Within SCAN+rVV10, a slab model of the (110) surface of intermetallic Ti$_2$FeIn (roughly 8 angstroms thick, using the ordered phase's crystallographic axes) is found to have a D(E) averaged from about 0.2 eV below to about 0.2 eV above E$_F$ of 0.860 states/eV per atom.